First-principles data

| Crystal | Case | Theory | Remark | Core-level Cu 2p3/2 binding energy (from the Fermi level, calibrated to one measured line) [eV] | Core-level Cu 2p3/2 binding-energy shift (relative to the substrate's own line) [eV] |
|---|---|---|---|---|---|
| clean Cu(111) surface | surface Cu atom (bonded to H and 9 Cu; 0.1 Å above the adsorbate-free surface's top heavy atom; one of 3 alike) beside the adsorbed product of the step Et* → CH2=CH2* + H* (earlier: Et is adsorbed alone), 1.14 nm⁻² coverage | PBEsol ΔSCF on r2SCAN+rVV10 geometries | the product may have lower forms | 932.71 | -0.10 |